First-principles data

Formula & Symmetry & System & Theory & Result \\
\hline
SrCaBiI & R3m & - & r²SCAN & computed E$_g$ (direct) 1.571 eV \\
cubic Ti$_2$PdAg & Fm$\bar{3}$m & on the lattice of Sc2PdAg & HSE06 & total magnetic moment per atom 0.8 μ_B/atom \\
rhombohedral MgZr$_2$N & R$\bar{3}$m & - & LDA & average volume per atom 17 Å^3/atom \\
tetragonal BaMg$_4$GeSi$_2$ & P4/mmm & - & GGA-PBEsol & lowest Γ-point phonon frequency excluding acoustic modes (imaginary reported as negative) 90.77 cm⁻¹ \\